crystal & system & method & remark & result \\
\hline
wurtzite AlN with 8.33% Sc on the cation sublattice & unstressed, disorder represented by a single Al44Sc4N48 quasirandom cell & HSE06 on r²SCAN+rVV10 geometries & this method missed its lab check & calculated energy gap (counting any defect levels) 5.48 eV \\
gaseous In(SiH3)3 & name: tris(silyl)indium & binary-encounter-Bethe (BEB) theory on Hartree-Fock orbitals with an ωB97M-V threshold & not checked against measurements & total cross section for ionization by electron impact at 10 eV 0.618 Å²; total cross section for ionization by electron impact at 12 eV 1.63 Å²; total cross section for ionization by electron impact at 15 eV 4.12 Å²; total cross section for ionization by electron impact at 20 eV 8.54 Å²; total cross section for ionization by electron impact at 30 eV 14.1 Å²; total cross section for ionization by electron impact at 50 eV 17.6 Å² \\
gaseous CH2NHMe & name: methylaminomethyl radical & CCSD(T)//ωB97X-D3(BJ) & not checked against measurements; more diffuse functions might bind the anion more; the ion is at best metastable & vertical detachment energy (VDE) of the anion 0.11 eV \\
gaseous HfHCl⁺ & doublet, cation of: chlorohydridohafnium & ωB97X-D3(BJ) & - & harmonic wave number ν̃ of vibration 1 of 3 in order of increasing energy 433 cm-1; harmonic wave number ν̃ of vibration 2 of 3 in order of increasing energy 489 cm-1; harmonic wave number ν̃ of vibration 3 of 3 in order of increasing energy 1898 cm-1 \\
(-111) surface of monoclinic HfO2, bare at first, after ligand exchange of 0.8 O per nm² at a ratio of 2 F per O & cell area 1.31 nm² & r²SCAN+rVV10 & - & ΔE_vac vs. the unmodified surface (referenced to the potential deep in the slab) 0.05 eV \\
clean W(110) surface & WOCl4 adsorbed on a full inhibitor layer of butanethiol (bound by BuSH → C4H9* + S* + ½ H2; 2.7 per nm²), 1.48 nm² slab cell, gas phase at 10 Pa & transition-state theory on rev-vdW-DF2//r²SCAN+rVV10 & not checked against measurements; each molecule is taken to wait as the bound ion; the adsorbed precursor is ionized, so this holds only at about one per cell; with estimated vibrations & log10 θ_mol,eq (fractional, non-reactive) at 400 °C -3.5 \\
amorphous In-Ga-Zn oxide (In:Ga:Zn = 2:1:1) & O atom (bonded to 2 In and 2 Zn at 2.08 to 2.22 Å), defect-free, quenched sample 2 & LAK on r²SCAN geometries & such values missed their lab check; a learned potential made the glass & C_Q(¹⁷O) 1.91 MHz \\
F on S's site in free-standing monolayer 1T-HfS2 & - & rev-vdW-DF2 & a shallow level, mostly set by the cell's size; depends on the cell's size; such values missed their lab check & (+/0) charge transition level above the VBM 1.02 eV; (+/0) charge transition level below the CBM 0.20 eV; (+1/0) charge transition level relative to the vacuum level -5.50 eV \\